We ran r2SCAN+rVV10 on I4/mmm ZrAl3(001) on Fm-3m NiSi2(110) and found that its work of separation W_sep is 2.81 J/m2, its shortest interfacial contact distance is 2.51 angstrom and its contact potential difference V_CPD is -0.42 eV.
When Re(0001) on Sr-ended SrHfO3(101) (orthorhombic perovskite structure) is calculated with r2SCAN+rVV10 with HSE06 band edges, the Ec − EF at the interface is 2.51 eV.
When a Mo(110)/TaN-terminated Ta₂N(10−11) (ε-Fe2N type) stack is calculated with r2SCAN+rVV10, the work of separation W_sep is 3.71 J/m2, the W_adh (upper limit 2 × metal surface energy) is 3.71 J/m2, the contact angle is 84 ° and the interfacial distance is 1.67 angstrom.
We ran r2SCAN+rVV10 on an Y(0001)/HfGeO₄(112) (scheelite type) stack (remark: this method failed its lab check) and found that its work of separation W_sep is 3.18 J/m2, its W_adh (upper limit 2 × metal surface energy) is 2.42 J/m2 and its contact angle is 0 °.
When a-Al₀.₆Sr₀.₄O₁.₃ deposited on InAs is calculated with dielectric-dependent PBE0 (remark: a learned potential made the glass; this method failed its lab check), the theoretical electronic band gap of the insulating layer is 6.157 eV.
When a crystalline VN/a-HfO₂ stack is calculated with DFT (r2SCAN) (remark: a learned potential made the glass; this method failed its lab check), the metal gate effective work function is 4.010 eV.
When a CuAu(101)/Y₂O₃(110) (bixbyite type) stack is calculated with r2SCAN+rVV10 with HSE06 band edges, the Ec − EF at the interface is 2.69 eV.
We ran r2SCAN+rVV10 on Ia-3 Y2O3(110) on F-43m InAs(110) and found that its work of separation W_sep is 0.62 J/m2, its shortest interfacial contact distance is 2.15 angstrom and its interfacial dipole energy is -1.48 eV.
When TiSi₂(001) [Fddd]/rhombohedral InSe(0001) is calculated with r2SCAN+rVV10 with HSE06 band edges (remark: this method failed a lab check: a barrier's change between two metals on one substrate), the Ec − EF at the interface is -0.16 eV and the EF − Ev at the interface is 1.28 eV.
When a Ni(111)/CaCO₃(10−14) (calcite type) stack is calculated with r2SCAN+rVV10, the interfacial distance is 2.20 angstrom.
When tetragonal ZnGa₂Te₄(100) with a cubic MgS(100) overlayer is calculated with r2SCAN+rVV10 with HSE06 band edges, the valence band lineup (MgS measured from ZnGa₂Te₄) is -0.28 eV and the conduction band lineup (MgS measured from ZnGa₂Te₄) is 2.02 eV.
We ran HSE06+SOC on MgSe/HgₓCd₁₋ₓS (x = 0.1875), strained to InP (001) and found that its conduction band lineup (Hg₀.₁₈₇₅Cd₀.₈₁₂₅S measured from MgSe) is -1.456 eV, its valence band lineup (MgSe measured from Hg₀.₁₈₇₅Cd₀.₈₁₂₅S) is -0.341 eV, its theoretical bandgap of MgSe is 3.524 eV and its theoretical bandgap of Hg₀.₁₈₇₅Cd₀.₈₁₂₅S is 1.727 eV.
When the Hf₃Rh₅–AlN(000-1) interface is calculated with r2SCAN with HSE06 band edges (remark: this method failed its lab check), the Ec − EF at the interface is 2.37 eV and the EF − Ev at the interface is 3.24 eV.
When a Pt(100) contact to monolayer phosphorene is calculated with r2SCAN+rVV10 with HSE06 band edges (remark: this method failed a lab check: a barrier's change between two contacts, against spectra), the Ec − EF at the interface is 0.301 eV and the EF − Ev at the interface is 1.216 eV.
We ran r2SCAN+rVV10 with HSE06 band edges on a Tl(0001)/PbWO₄(101) (scheelite type) stack and found that its Ec − EF at the interface is 1.53 eV.
We ran r2SCAN+rVV10 on In(101) on Sr2TiO4(001) (K2NiF4 structure) and found that its interfacial distance is 2.73 angstrom.